Relaxed structures from a DFT study of the reaction O-Fe(C5H5)* + NH3 → O-Fe(NH2)* + CpH (co-reactant's ligand exchange; following O-H* + FeCp2 → O-Fe(C5H5)* + CpH; the grafted Fe is bonded to one O and one OH of the surface) on α-cristobalite SiO2(101) with 4.9 single silanols per nm²

They can include metastable forms and reference structures, such as a clean host or a free molecule. Learned potentials proposed many of the starting structures, and made any amorphous part.

A slab (C5FeH23NO64Si32), relaxed in r2SCAN+rVV10 with the first 40 atoms held:
126
Lattice="12.8567 0 0 -2.0524 12.6918 0 0 0 25" pbc="T T F"
H 7.08 2.814 6
H 3.353 5.987 6
H -0.375 9.16 6
H 8.755 12.333 6
H 1.73 0.184 6.474
H 10.859 3.357 6.474
H 7.132 6.53 6.474
H 3.405 9.703 6.474
O 5.86 1.102 7.332
O 2.133 4.275 7.332
O 11.262 7.448 7.332
O 7.535 10.621 7.332
Si 6.589 2.542 7.355
Si 2.862 5.715 7.355
Si -0.866 8.888 7.355
Si 8.264 12.061 7.355
Si 2.254 0.295 7.843
O 9.267 0.518 7.774
Si 11.383 3.467 7.843
O 5.539 3.691 7.774
Si 7.656 6.64 7.843
O 1.812 6.864 7.774
Si 3.929 9.813 7.843
O 10.941 10.037 7.774
O 0 2.816 7.898
O 9.129 5.989 7.898
O 5.402 9.162 7.898
O 1.675 12.335 7.898
Si 5.232 0.017 8.345
O 2.383 1.84 8.29
Si 1.505 3.19 8.345
O 11.512 5.013 8.29
Si 10.634 6.363 8.345
O 7.785 8.186 8.29
Si 6.907 9.536 8.345
O 4.058 11.358 8.29
O 7.806 2.577 8.414
O 4.078 5.75 8.414
O 0.351 8.923 8.414
O 9.481 12.096 8.414
Si 10.773 11.237 8.848
Si 9.105 1.719 8.851
O 10.407 2.676 8.864
Si 5.377 4.891 8.859
O 6.681 5.845 8.865
Si 1.65 8.07 8.861
O 2.959 9.015 8.862
O -0.776 12.188 8.866
O 5.315 0.651 9.819
O 1.531 3.809 9.837
O 10.659 6.995 9.828
O 6.924 10.168 9.828
O 10.501 10.665 10.332
O 8.918 1.147 10.351
O 5.178 4.334 10.367
O 1.454 7.556 10.384
O 1.775 11.637 11.142
Si 4.605 0.358 11.233
O 0.047 2.151 11.245
O 9.193 5.325 11.233
Si 0.87 3.548 11.281
Si 9.985 6.738 11.265
O 5.516 8.469 11.256
Si 6.271 9.904 11.273
O 3.577 1.578 11.502
O -0.116 4.779 11.631
O 8.967 7.943 11.608
O 5.234 11.089 11.624
Si 11.043 10.846 11.844
Si 9.376 1.353 11.89
Si 5.624 4.504 11.917
Si 1.899 7.78 11.931
O -0.342 10.218 11.951
O 10.844 0.739 12.153
O 7.114 3.934 12.156
O 3.373 7.168 12.173
O 9.488 2.917 12.278
O -1.693 12.407 12.251
O 5.737 0.378 12.393
Si 12.396 1.098 12.375
O 2.022 3.502 12.419
Si 8.664 4.3 12.38
O 5.692 6.06 12.351
O 11.141 6.746 12.397
Si 4.93 7.481 12.409
O 1.99 9.323 12.389
O 7.44 9.944 12.391
Si 1.153 10.724 12.352
Si 3.353 2.622 12.717
O 8.316 0.57 12.823
O 4.597 3.653 12.842
Si -0.378 5.908 12.76
Si 8.751 9.07 12.752
O 10.034 10.052 12.839
Si 5.02 12.232 12.754
O 0.86 6.941 12.857
O 1.235 11.607 13.677
O -0.218 1.762 13.848
O 8.899 4.999 13.837
H 3.132 0.761 13.882
O 5.16 8.209 13.855
O 3.094 1.732 14.063
H 0.687 1.694 14.178
H 9.806 4.962 14.169
O -0.718 5.19 14.184
H 6.072 8.203 14.18
O 8.403 8.353 14.174
H 4.834 10.558 14.207
O 4.828 11.524 14.212
H -0.361 4.306 14.326
H 8.74 7.461 14.311
H -0.613 8.907 14.266
C -0.25 9.267 15.217
Fe 1.05 10.924 15.444
H 3.269 12.108 15.392
H 1.636 8.111 15.49
H 4.182 0.546 15.696
H 11.091 10.81 15.761
C 0.94 8.847 15.866
C -0.856 10.283 16.006
N 2.432 12.299 15.951
H 2.707 12.318 16.926
C 1.083 9.609 17.056
C -0.035 10.499 17.15
H 1.895 9.53 17.763
H -0.226 11.2 17.948

A slab (C5FeH23NO64Si32), relaxed in r2SCAN+rVV10 with the first 40 atoms held:
126
Lattice="12.8567 0 0 -2.0524 12.6918 0 0 0 25" pbc="T T F"
H 7.08 2.814 6
H 3.353 5.987 6
H -0.375 9.16 6
H 8.755 12.333 6
H 1.73 0.184 6.474
H 10.859 3.357 6.474
H 7.132 6.53 6.474
H 3.405 9.703 6.474
O 5.86 1.102 7.332
O 2.133 4.275 7.332
O 11.262 7.448 7.332
O 7.535 10.621 7.332
Si 6.589 2.542 7.355
Si 2.862 5.715 7.355
Si -0.866 8.888 7.355
Si 8.264 12.061 7.355
Si 2.254 0.295 7.843
O 9.267 0.518 7.774
Si 11.383 3.467 7.843
O 5.539 3.691 7.774
Si 7.656 6.64 7.843
O 1.812 6.864 7.774
Si 3.929 9.813 7.843
O 10.941 10.037 7.774
O 0 2.816 7.898
O 9.129 5.989 7.898
O 5.402 9.162 7.898
O 1.675 12.335 7.898
Si 5.232 0.017 8.345
O 2.383 1.84 8.29
Si 1.505 3.19 8.345
O 11.512 5.013 8.29
Si 10.634 6.363 8.345
O 7.785 8.186 8.29
Si 6.907 9.536 8.345
O 4.058 11.358 8.29
O 7.806 2.577 8.414
O 4.078 5.75 8.414
O 0.351 8.923 8.414
O 9.481 12.096 8.414
Si 10.773 11.237 8.848
Si 9.105 1.719 8.851
O 10.407 2.676 8.863
Si 5.377 4.891 8.859
O 6.681 5.845 8.865
Si 1.65 8.07 8.861
O 2.959 9.015 8.862
O -0.776 12.188 8.866
O 5.315 0.651 9.819
O 1.531 3.809 9.837
O 10.659 6.995 9.828
O 6.924 10.168 9.828
O 10.502 10.665 10.332
O 8.918 1.147 10.351
O 5.178 4.334 10.367
O 1.454 7.556 10.384
O 1.775 11.637 11.143
Si 4.605 0.358 11.233
O 0.048 2.151 11.244
O 9.193 5.326 11.233
Si 0.87 3.548 11.281
Si 9.985 6.739 11.264
O 5.516 8.469 11.257
Si 6.272 9.904 11.273
O 3.577 1.578 11.502
O -0.116 4.779 11.631
O 8.968 7.943 11.608
O 5.234 11.09 11.625
Si 11.043 10.846 11.844
Si 9.377 1.354 11.889
Si 5.624 4.504 11.917
Si 1.9 7.779 11.93
O -0.342 10.218 11.953
O 10.844 0.74 12.152
O 7.114 3.934 12.156
O 3.373 7.168 12.173
O 9.488 2.918 12.277
O 5.692 6.059 12.35
O -1.693 12.407 12.25
O 5.737 0.379 12.393
Si 12.396 1.098 12.375
O 2.022 3.502 12.419
Si 8.664 4.301 12.38
O 11.141 6.746 12.397
Si 4.93 7.48 12.409
O 1.99 9.323 12.389
O 7.441 9.945 12.391
Si 1.153 10.724 12.353
Si 3.353 2.621 12.717
O 8.316 0.571 12.823
O 4.598 3.653 12.842
Si -0.378 5.908 12.76
Si 8.751 9.07 12.752
O 10.035 10.051 12.839
Si 5.021 12.233 12.754
O 0.861 6.941 12.857
O 1.237 11.607 13.678
O -0.218 1.762 13.848
O 8.899 5 13.837
H 3.133 0.761 13.881
O 5.159 8.208 13.856
O 3.095 1.731 14.063
H 0.687 1.694 14.177
H 9.807 4.963 14.169
O -0.719 5.191 14.184
H 6.071 8.203 14.181
O 8.403 8.352 14.173
H 4.829 10.56 14.208
O 4.83 11.526 14.213
H -0.362 4.307 14.326
H 8.739 7.459 14.31
H -0.595 8.901 14.272
C -0.223 9.257 15.221
Fe 1.065 10.922 15.446
H 3.277 12.117 15.392
H 1.676 8.116 15.464
H 4.185 0.551 15.692
H 11.11 10.781 15.796
C 0.978 8.842 15.853
N 2.44 12.306 15.949
C -0.83 10.26 16.026
H 2.714 12.33 16.924
C 1.127 9.595 17.048
C 0.003 10.475 17.162
H 1.948 9.518 17.745
H -0.185 11.167 17.969

A slab (C5FeH23NO64Si32, net moment 2 μB), relaxed in r2SCAN+rVV10 with the first 40 atoms held:
126
Lattice="12.8567 0 0 -2.0524 12.6918 0 0 0 25" pbc="T T F"
H 7.08 2.814 6
H 3.353 5.987 6
H -0.375 9.16 6
H 8.755 12.333 6
H 1.73 0.184 6.474
H 10.859 3.357 6.474
H 7.132 6.53 6.474
H 3.405 9.703 6.474
O 5.86 1.102 7.332
O 2.133 4.275 7.332
O 11.262 7.448 7.332
O 7.535 10.621 7.332
Si 6.589 2.542 7.355
Si 2.862 5.715 7.355
Si -0.866 8.888 7.355
Si 8.264 12.061 7.355
Si 2.254 0.295 7.843
O 9.267 0.518 7.774
Si 11.383 3.467 7.843
O 5.539 3.691 7.774
Si 7.656 6.64 7.843
O 1.812 6.864 7.774
Si 3.929 9.813 7.843
O 10.941 10.037 7.774
O 0 2.816 7.898
O 9.129 5.989 7.898
O 5.402 9.162 7.898
O 1.675 12.335 7.898
Si 5.232 0.017 8.345
O 2.383 1.84 8.29
Si 1.505 3.19 8.345
O 11.512 5.013 8.29
Si 10.634 6.363 8.345
O 7.785 8.186 8.29
Si 6.907 9.536 8.345
O 4.058 11.358 8.29
O 7.806 2.577 8.414
O 4.078 5.75 8.414
O 0.351 8.923 8.414
O 9.481 12.096 8.414
Si 10.773 11.237 8.848
Si 9.105 1.72 8.851
O 10.407 2.676 8.864
Si 5.377 4.891 8.859
O 6.681 5.845 8.865
Si 1.65 8.07 8.862
O 2.959 9.015 8.862
O -0.776 12.187 8.866
O 5.315 0.65 9.819
O 1.531 3.808 9.837
O 10.659 6.995 9.828
O 6.926 10.169 9.827
O 8.916 1.147 10.35
O 10.5 10.664 10.331
O 5.178 4.335 10.367
O 1.455 7.557 10.385
O 1.774 11.638 11.143
Si 4.606 0.358 11.233
O 0.049 2.15 11.246
O 9.195 5.323 11.233
Si 0.871 3.547 11.282
Si 9.986 6.737 11.265
O 5.518 8.467 11.254
Si 6.273 9.902 11.271
O 3.579 1.578 11.506
O -0.113 4.778 11.632
O 8.967 7.94 11.609
O 5.234 11.087 11.621
Si 11.042 10.844 11.843
Si 9.377 1.352 11.888
Si 5.625 4.504 11.917
Si 1.901 7.78 11.932
O -0.343 10.214 11.947
O 10.844 0.736 12.147
O 7.115 3.933 12.154
O 3.375 7.17 12.173
O -1.693 12.404 12.249
O 9.489 2.915 12.278
Si 1.15 10.722 12.349
O 5.737 0.373 12.396
Si 12.395 1.095 12.374
O 2.024 3.501 12.42
Si 8.665 4.298 12.38
O 5.693 6.06 12.351
O 11.143 6.745 12.397
Si 4.932 7.481 12.408
O 1.991 9.324 12.389
O 7.441 9.944 12.39
Si 3.355 2.622 12.721
O 8.317 0.568 12.822
O 4.599 3.654 12.843
Si -0.377 5.909 12.761
Si 8.751 9.069 12.752
O 10.035 10.049 12.839
Si 5.023 12.229 12.751
O 0.862 6.942 12.858
O 1.214 11.613 13.671
O -0.225 1.759 13.848
O 8.899 4.997 13.837
H 3.122 0.764 13.885
O 5.163 8.211 13.853
O 3.104 1.734 14.069
H 0.675 1.679 14.19
H 9.806 4.959 14.171
O -0.717 5.192 14.186
H 6.074 8.204 14.179
O 8.401 8.353 14.174
H 4.83 10.551 14.202
O 4.836 11.517 14.209
H -0.357 4.31 14.33
H 8.739 7.461 14.314
H -0.593 8.92 14.292
C -0.219 9.272 15.244
Fe 1.089 10.972 15.443
H 3.321 12.101 15.379
H 1.615 8.04 15.519
H 4.232 0.544 15.705
H 11.1 10.794 15.816
C 0.947 8.801 15.891
N 2.488 12.294 15.945
C -0.828 10.291 16.039
H 2.77 12.303 16.918
C 1.127 9.593 17.044
C 0.015 10.508 17.157
H 1.948 9.511 17.743
H -0.162 11.192 17.973

A slab (C5FeH23NO64Si32), relaxed in r2SCAN+rVV10 with the first 40 atoms held:
126
Lattice="12.8567 0 0 -2.0524 12.6918 0 0 0 25" pbc="T T F"
H 7.08 2.814 6
H 3.353 5.987 6
H -0.375 9.16 6
H 8.755 12.333 6
H 1.73 0.184 6.474
H 10.859 3.357 6.474
H 7.132 6.53 6.474
H 3.405 9.703 6.474
O 5.86 1.102 7.332
O 2.133 4.275 7.332
O 11.262 7.448 7.332
O 7.535 10.621 7.332
Si 6.589 2.542 7.355
Si 2.862 5.715 7.355
Si -0.866 8.888 7.355
Si 8.264 12.061 7.355
Si 2.254 0.295 7.843
O 9.267 0.518 7.774
Si 11.383 3.467 7.843
O 5.539 3.691 7.774
Si 7.656 6.64 7.843
O 1.812 6.864 7.774
Si 3.929 9.813 7.843
O 10.941 10.037 7.774
O 0 2.816 7.898
O 9.129 5.989 7.898
O 5.402 9.162 7.898
O 1.675 12.335 7.898
Si 5.232 0.017 8.345
O 2.383 1.84 8.29
Si 1.505 3.19 8.345
O 11.512 5.013 8.29
Si 10.634 6.363 8.345
O 7.785 8.186 8.29
Si 6.907 9.536 8.345
O 4.058 11.358 8.29
O 7.806 2.577 8.414
O 4.078 5.75 8.414
O 0.351 8.923 8.414
O 9.481 12.096 8.414
Si 9.108 1.722 8.846
Si 10.775 11.236 8.848
O 10.408 2.68 8.863
Si 5.376 4.889 8.856
O 6.679 5.846 8.864
Si 1.649 8.069 8.857
O 2.959 9.013 8.864
O -0.776 12.188 8.866
O 5.303 0.647 9.824
O 1.536 3.831 9.825
O 10.668 7.006 9.822
O 6.9 10.148 9.843
O 8.948 1.149 10.347
O 10.515 10.656 10.331
O 5.181 4.303 10.352
O 1.436 7.539 10.37
Si 4.612 0.343 11.248
O 0.104 2.139 11.224
O 9.171 5.35 11.202
O 1.812 11.607 11.159
Si 0.888 3.556 11.271
Si 9.984 6.749 11.253
O 5.511 8.495 11.348
Si 6.28 9.921 11.314
O 3.571 1.545 11.546
O -0.131 4.756 11.632
O 8.977 7.96 11.598
O 5.276 11.132 11.681
Si 11.076 10.832 11.838
Si 9.434 1.389 11.871
Si 5.641 4.474 11.897
Si 1.901 7.731 11.911
O -0.312 10.195 11.94
O 7.134 3.902 12.127
O 3.37 7.097 12.121
O 10.893 0.765 12.155
O 9.545 2.957 12.236
O -1.657 12.394 12.235
Si 8.674 4.311 12.349
O 5.718 6.035 12.301
O 5.748 0.379 12.406
Si 12.455 1.096 12.364
O 2.05 3.538 12.396
O 11.134 6.73 12.391
Si 4.914 7.43 12.422
O 2.013 9.269 12.391
O 7.471 9.96 12.413
Si 1.185 10.685 12.359
Si 3.352 2.626 12.73
O 8.37 0.633 12.82
O 4.623 3.629 12.833
Si -0.39 5.891 12.757
O 0.862 6.909 12.85
Si 8.78 9.075 12.757
O 10.064 10.055 12.843
Si 5.062 12.307 12.777
O 1.275 11.516 13.706
O -0.133 1.755 13.833
O 8.898 5.013 13.807
O 5.043 8.035 13.928
H 3.204 0.858 14.076
H 0.797 1.748 14.113
O 3.009 1.816 14.101
H 9.804 4.972 14.145
O -0.737 5.184 14.186
O 8.473 8.345 14.181
H -0.363 4.311 14.345
H 8.708 7.412 14.251
H 5.938 8.191 14.25
O 4.902 11.696 14.285
H 2.711 9.24 14.627
H 5.718 11.665 14.79
H -1.669 11.983 14.962
H 3.409 10.597 15.14
N 2.683 9.92 15.385
Fe 0.904 10.84 15.444
H 11.296 9.358 15.466
C -1.08 11.516 15.736
C -1.016 10.123 15.999
H 2.978 9.435 16.225
H 2.062 0.552 16.641
C -0.183 12.181 16.616
C -0.071 9.917 17.039
C 0.448 11.193 17.427
H 0.21 8.961 17.457
H 1.176 11.376 18.204

A slab (C5FeH23NO64Si32, net moment 2 μB), relaxed in r2SCAN+rVV10 with the first 40 atoms held:
126
Lattice="12.8567 0 0 -2.0524 12.6918 0 0 0 25" pbc="T T F"
H 7.08 2.814 6
H 3.353 5.987 6
H -0.375 9.16 6
H 8.755 12.333 6
H 1.73 0.184 6.474
H 10.859 3.357 6.474
H 7.132 6.53 6.474
H 3.405 9.703 6.474
O 5.86 1.102 7.332
O 2.133 4.275 7.332
O 11.262 7.448 7.332
O 7.535 10.621 7.332
Si 6.589 2.542 7.355
Si 2.862 5.715 7.355
Si -0.866 8.888 7.355
Si 8.264 12.061 7.355
Si 2.254 0.295 7.843
O 9.267 0.518 7.774
Si 11.383 3.467 7.843
O 5.539 3.691 7.774
Si 7.656 6.64 7.843
O 1.812 6.864 7.774
Si 3.929 9.813 7.843
O 10.941 10.037 7.774
O 0 2.816 7.898
O 9.129 5.989 7.898
O 5.402 9.162 7.898
O 1.675 12.335 7.898
Si 5.232 0.017 8.345
O 2.383 1.84 8.29
Si 1.505 3.19 8.345
O 11.512 5.013 8.29
Si 10.634 6.363 8.345
O 7.785 8.186 8.29
Si 6.907 9.536 8.345
O 4.058 11.358 8.29
O 7.806 2.577 8.414
O 4.078 5.75 8.414
O 0.351 8.923 8.414
O 9.481 12.096 8.414
Si 9.109 1.723 8.846
Si 10.775 11.236 8.848
O 10.408 2.68 8.862
Si 5.376 4.889 8.856
O 6.679 5.846 8.864
Si 1.649 8.069 8.857
O 2.959 9.013 8.864
O -0.776 12.189 8.865
O 5.298 0.644 9.826
O 1.535 3.828 9.826
O 10.668 7.007 9.821
O 6.9 10.149 9.843
O 8.95 1.15 10.347
O 10.519 10.655 10.33
O 5.181 4.303 10.351
O 1.437 7.536 10.369
O 0.102 2.141 11.234
O 9.168 5.353 11.199
O 1.797 11.617 11.171
Si 4.605 0.349 11.251
Si 0.887 3.559 11.274
Si 9.981 6.752 11.25
O 5.494 8.504 11.342
Si 6.272 9.925 11.311
O 3.571 1.556 11.549
O -0.132 4.762 11.627
O 8.972 7.963 11.59
O 5.274 11.142 11.675
Si 11.072 10.831 11.84
Si 9.435 1.394 11.871
Si 5.641 4.48 11.895
Si 1.898 7.731 11.911
O -0.318 10.194 11.954
O 7.133 3.907 12.129
O 3.365 7.094 12.126
O 10.891 0.768 12.16
O 9.546 2.963 12.235
O -1.661 12.393 12.237
Si 8.673 4.316 12.348
O 5.721 6.044 12.291
O 5.744 0.383 12.408
Si 12.453 1.097 12.371
O 2.047 3.546 12.399
O 11.129 6.734 12.39
Si 4.91 7.433 12.416
O 2.017 9.272 12.382
O 7.458 9.956 12.415
Si 1.181 10.682 12.366
Si 3.351 2.637 12.734
O 8.367 0.642 12.819
O 4.621 3.642 12.834
Si -0.394 5.895 12.755
O 0.856 6.913 12.849
Si 8.77 9.073 12.753
O 10.051 10.057 12.838
Si 5.062 12.315 12.774
O 1.287 11.51 13.719
O -0.135 1.749 13.843
O 8.898 5.02 13.805
O 5.043 8.038 13.923
H 3.224 0.879 14.101
H 0.792 1.735 14.128
O 3.011 1.832 14.107
H 9.803 4.978 14.144
O -0.743 5.182 14.18
H 8.7 7.404 14.243
H 5.939 8.193 14.243
O 8.463 8.336 14.173
H -0.368 4.309 14.338
O 4.911 11.7 14.282
H 2.868 9.197 14.686
H 5.729 11.683 14.784
H -1.714 11.702 14.918
H 11.352 9.055 15.214
H 3.45 10.632 15.153
N 2.768 9.912 15.405
Fe 0.951 10.698 15.39
C -1.127 11.2 15.674
C -1.01 9.797 15.821
H 3.064 9.491 16.277
C -0.323 11.853 16.654
H 1.811 0.227 16.802
C -0.06 9.567 16.84
H 0.274 8.598 17.183
C 0.359 10.843 17.375
H 1.035 10.994 18.203

A slab (C5FeH23NO64Si32, net moment 4 μB), relaxed in r2SCAN+rVV10 with the first 40 atoms held:
126
Lattice="12.8567 0 0 -2.0524 12.6918 0 0 0 25" pbc="T T F"
H 7.08 2.814 6
H 3.353 5.987 6
H -0.375 9.16 6
H 8.755 12.333 6
H 1.73 0.184 6.474
H 10.859 3.357 6.474
H 7.132 6.53 6.474
H 3.405 9.703 6.474
O 5.86 1.102 7.332
O 2.133 4.275 7.332
O 11.262 7.448 7.332
O 7.535 10.621 7.332
Si 6.589 2.542 7.355
Si 2.862 5.715 7.355
Si -0.866 8.888 7.355
Si 8.264 12.061 7.355
Si 2.254 0.294 7.843
O 9.266 0.518 7.774
Si 11.383 3.467 7.843
O 5.539 3.691 7.774
Si 7.656 6.64 7.843
O 1.812 6.864 7.774
Si 3.929 9.813 7.843
O 10.942 10.037 7.774
O 0 2.816 7.898
O 9.129 5.989 7.898
O 5.402 9.162 7.898
O 1.675 12.335 7.898
Si 5.232 0.017 8.345
O 2.383 1.84 8.29
Si 1.505 3.19 8.345
O 11.512 5.013 8.29
Si 10.634 6.363 8.345
O 7.785 8.186 8.29
Si 6.907 9.536 8.345
O 4.058 11.358 8.29
O 7.806 2.577 8.414
O 4.078 5.75 8.414
O 0.351 8.923 8.414
O 9.48 12.096 8.414
Si 9.106 1.72 8.849
O 10.408 2.676 8.864
Si 5.377 4.891 8.857
O 6.68 5.846 8.865
Si 1.65 8.07 8.862
O 2.959 9.015 8.862
Si 10.774 11.237 8.85
O -0.776 12.188 8.865
O 5.309 0.64 9.826
O 1.53 3.808 9.838
O 10.66 7.001 9.824
O 6.921 10.17 9.827
O 8.913 1.148 10.345
O 10.509 10.668 10.336
O 5.181 4.326 10.362
O 1.458 7.553 10.385
Si 4.602 0.353 11.243
O 0.052 2.149 11.247
O 9.184 5.335 11.22
O 1.758 11.639 11.165
Si 0.87 3.548 11.283
Si 9.98 6.746 11.257
O 5.499 8.478 11.252
Si 6.264 9.908 11.271
O 3.581 1.577 11.518
O -0.116 4.777 11.635
O 8.962 7.95 11.597
O 5.233 11.101 11.621
Si 9.38 1.365 11.879
Si 5.633 4.507 11.909
Si 1.899 7.772 11.933
Si 11.036 10.845 11.856
O -0.351 10.214 11.979
O 10.841 0.737 12.135
O 7.12 3.931 12.153
O 3.372 7.16 12.182
O 9.503 2.929 12.259
O 5.703 6.065 12.327
O -1.695 12.407 12.259
O 5.728 0.361 12.41
Si 12.391 1.097 12.374
O 2.025 3.502 12.42
Si 8.67 4.307 12.369
O 11.134 6.745 12.39
Si 4.931 7.479 12.404
O 1.992 9.318 12.388
O 7.429 9.942 12.391
Si 1.145 10.712 12.367
Si 3.361 2.634 12.721
Si 8.74 9.069 12.749
O 8.311 0.601 12.816
O 4.604 3.666 12.84
Si -0.387 5.911 12.759
O 10.017 10.056 12.84
Si 5.036 12.241 12.753
O 0.855 6.94 12.857
O 1.212 11.561 13.719
O -0.25 1.77 13.846
O 8.907 5.005 13.826
H 3.11 0.798 13.926
O 5.166 8.191 13.855
O 3.131 1.766 14.088
H 0.635 1.677 14.218
H 9.817 4.971 14.155
O -0.743 5.202 14.183
H 6.082 8.217 14.167
O 8.387 8.335 14.162
O 4.915 11.558 14.228
H 8.71 7.435 14.284
H 4.738 10.609 14.255
H -0.355 4.338 14.357
H 0.316 8.613 15.146
H 2.999 8.337 15.24
Fe 1.784 11.032 15.455
H 4.526 0.929 15.558
H 3.781 12.62 15.614
C 2.39 8.911 15.923
C 0.973 9.05 15.884
N 4.9 0.089 15.996
H 4.986 0.258 16.99
C 0.577 9.87 16.981
C 2.856 9.613 17.065
H -0.435 10.14 17.24
H 3.89 9.707 17.365
C 1.746 10.193 17.716
H 1.781 10.812 18.601

A slab (C5FeH20O64Si32, net moment 4 μB), relaxed in r2SCAN+rVV10 with the first 40 atoms held:
122
Lattice="12.8567 0 0 -2.0524 12.6918 0 0 0 25" pbc="T T F"
H 7.08 2.814 6
H 3.353 5.987 6
H -0.375 9.16 6
H 8.755 12.333 6
H 1.73 0.184 6.474
H 10.859 3.357 6.474
H 7.132 6.53 6.474
H 3.405 9.703 6.474
O 5.86 1.102 7.332
O 2.133 4.275 7.332
O 11.262 7.448 7.332
O 7.535 10.621 7.332
Si 6.589 2.542 7.355
Si 2.862 5.715 7.355
Si -0.866 8.888 7.355
Si 8.264 12.061 7.355
Si 2.254 0.294 7.843
O 9.266 0.518 7.774
Si 11.383 3.467 7.843
O 5.539 3.691 7.774
Si 7.656 6.64 7.843
O 1.812 6.864 7.774
Si 3.929 9.813 7.843
O 10.942 10.037 7.774
O 0 2.816 7.898
O 9.129 5.989 7.898
O 5.402 9.162 7.898
O 1.675 12.335 7.898
Si 5.232 0.017 8.345
O 2.383 1.84 8.29
Si 1.505 3.19 8.345
O 11.512 5.013 8.29
Si 10.634 6.363 8.345
O 7.785 8.186 8.29
Si 6.907 9.536 8.345
O 4.058 11.358 8.29
O 7.806 2.577 8.414
O 4.078 5.75 8.414
O 0.351 8.923 8.414
O 9.48 12.096 8.414
Si 9.106 1.721 8.849
O 10.407 2.676 8.864
Si 5.376 4.89 8.854
O 6.678 5.848 8.864
Si 1.651 8.066 8.858
O 2.955 9.019 8.862
Si 10.78 11.238 8.853
O -0.777 12.195 8.863
O 5.27 0.671 9.814
O 1.524 3.83 9.826
O 10.649 7.006 9.824
O 6.903 10.17 9.832
O 5.185 4.296 10.345
O 8.925 1.147 10.351
O 1.467 7.511 10.365
O 10.576 10.667 10.35
Si 4.547 0.415 11.227
O 0.036 2.2 11.247
O 9.148 5.38 11.238
O 1.723 11.691 11.173
Si 0.848 3.603 11.269
Si 9.961 6.782 11.26
O 5.45 8.535 11.292
Si 6.241 9.945 11.282
O 3.534 1.633 11.531
O -0.149 4.831 11.595
O 8.961 8.007 11.586
O 5.234 11.167 11.624
Si 9.395 1.391 11.88
Si 5.634 4.51 11.887
Si 1.913 7.751 11.909
Si 11.065 10.887 11.881
O -0.326 10.277 12.118
O 10.851 0.772 12.17
O 9.506 2.96 12.235
O 7.113 3.921 12.155
O 5.735 6.08 12.236
O 3.375 7.126 12.188
O -1.682 12.458 12.241
O 2.03 9.311 12.284
O 5.706 0.457 12.367
Si 12.405 1.145 12.384
O 2 3.595 12.406
Si 8.656 4.326 12.374
O 11.113 6.785 12.395
Si 4.931 7.468 12.409
O 7.41 9.986 12.403
Si 1.215 10.714 12.39
Si 3.318 2.707 12.726
Si -0.404 5.945 12.745
Si 8.736 9.121 12.742
Si 4.995 12.339 12.707
O 8.322 0.623 12.827
O 4.586 3.71 12.828
O 0.845 6.964 12.845
O 10.005 10.116 12.838
O 8.895 4.997 13.84
O 1.491 11.483 13.763
O -0.205 1.811 13.852
O 5.196 8.082 13.891
H 3.247 0.962 14.123
O 3.002 1.902 14.105
H 0.705 1.765 14.176
H 9.805 4.961 14.167
O -0.752 5.214 14.159
H 6.121 8.09 14.176
O 8.383 8.391 14.157
O 4.665 11.677 14.191
H -0.349 4.356 14.331
H 8.782 7.531 14.329
H 5.356 11.157 14.616
Fe 2.755 11.061 15.091
H 2.85 8.197 15.801
C 2.913 9.164 16.275
H 5.109 9.5 16.385
H 0.778 9.713 16.644
C 4.11 9.854 16.6
C 1.826 9.96 16.735
C 3.77 11.075 17.224
C 2.356 11.155 17.302
H 4.462 11.833 17.559
H 1.789 11.958 17.747
